[r²SCAN] indium zinc oxide (amorphous, 1 In per 3 Zn), O atom (bonded to 1 In and 3 Zn; 2.96 Å from the defect) at an O vacancy (charge +2; the missing O was bonded to 1 In and 3 Zn; nearest metals Zn at 1.7 Å, In at 2.0 Å, Zn at 2.6 Å, Zn at 3.1 Å and Zn at 3.2 Å) (remark: not checked against measurements; a learned potential made the glass; without the cell's charged background, about 0.2 eV higher per unit of positive charge; with the core hole its sign may differ): ΔEB(O 1s, initial state) with respect to the pristine-film O average = 0.16 eV, defect-induced initial-state shift in the O 1s binding energy of the same atom = 0.31 eV
[r²SCAN] amorphous In2O3, O atom (bonded to 4 In at 2.17 to 2.36 Å), defect-free, quenched sample 4 (remark: such values missed their lab check; a learned potential made the glass): ¹⁷O NMR quadrupolar coupling parameter C_Q = 2.64 MHz, asymmetry parameter η of the electric field gradient tensor = 0.28